DFT results

crystal, space group, case, functional, remark, energy of formation [eV/atom]
trigonal Mo3ZrSe6Te2, "P3m1, no. 156", -, MACE-MPA-0 (machine-learned potential), doubtful: it includes the strain energy of another functional's geometry, -0.54
Ni7Nb6 mu phase, -, -, DFT-r2SCAN, -, -0.21
triclinic AuRbS2O8, "P-1, no. 2", -, DFT-HSE06, -, -1.31
monoclinic RuCo2Ti3Si3, "Cm, no. 8", -, PET-OMat-S (machine-learned potential), -, -0.37
tetragonal Sn2IrRhBa, "I-4m2, no. 119", -, PET-OMAD-S (machine-learned potential), -, -0.49
orthorhombic Hf3Pb2CaO9, "Cmmm, no. 65", -, BEEF-vdW, -, -2.86
orthorhombic Ga2VO4, "Imma, no. 74", -, N12, doubtful: it includes the strain energy of another functional's geometry, -1.83
monoclinic GaCd2LiSe3S, "Cm, no. 8", "50% unlike-species pairs, Cm ordering", DFT-HSE06, -, -0.88
rhombohedral PbNiH6, "R-3m, no. 166", -, DFT-PBEsol, -, 0.14
MgTi4Co5, P4/mmm, -, DFT-PBEsol, -, -0.36
trigonal BAl2Sb2As, "P3m1, no. 156", -, DFT-HSE06, -, 0.18
orthorhombic PdMg2Sr, "Cmcm, no. 63", -, PET-OMat-S (machine-learned potential), -, -0.47
cubic TaNiSr2O6, "Fm-3m, no. 225", -, DFT-PBEsol, -, -2.55
monoclinic Ga5InAg4, "Cm, no. 8", -, SOGGA, -, 0.03
rhombohedral CuCo3VTa, "R3m, no. 160", -, SOGGA11, -, -0.03
hexagonal WHfSi, "P-62m, no. 189", -, DFT-PBEsol, -, -0.57
rhombohedral Hg2Pb2S3Te, "R3m, no. 160", -, DFT-r2SCAN, -, -0.26
rhombohedral Ge2Si7C, "R3m, no. 160", -, PET-OMat-S (machine-learned potential), -, 0.20
hexagonal Ga3Al3Cd2Fe, "P-62m, no. 189", -, MACE-MPA-0 (machine-learned potential), -, -0.01
monoclinic Co2Fe3Mn, "Pm, no. 6", -, optB88-vdW, doubtful: it includes the strain energy of another functional's geometry, 0.06
rhombohedral SnZnPb2Te4, "R3m, no. 160", -, AM05, doubtful: it includes the strain energy of another functional's geometry, -0.27
rhombohedral CoLu, "R-3m, no. 166", -, PET-OMat-S (machine-learned potential), -, 0.14
K2HgSe2, C2/m, -, optPBE-vdW, -, -0.88
hexagonal Ga3CuSc3Ge2, "P-62m, no. 189", -, DFT-r2SCAN, -, -0.64
Os5Ir, Amm2, -, DFT-HSE06, doubtful: it includes the strain energy of another functional's geometry, -0.01
trigonal Mg2SrTe3, "P-3m1, no. 164", -, PET-OMat-S (machine-learned potential), -, -1.09
rhombohedral Al4Rh3, "R-3m, no. 166", -, MS-PBEl, -, -0.97
tetragonal PbSr4Te5, "I4/mmm, no. 139", -, DFT-PBEsol, -, -1.46
NiCu5, R32, -, DFT-PBEsol, -, 0.02
trigonal Bi2ThLi2, "P-3m1, no. 164", -, DFT-HSE06, -, -0.72
tetragonal Pt2NbLi, "P4/mmm, no. 123", -, DFT-PBEsol, -, -0.63
NaRhAs, P213, -, DFT-PBEsol, -, -0.21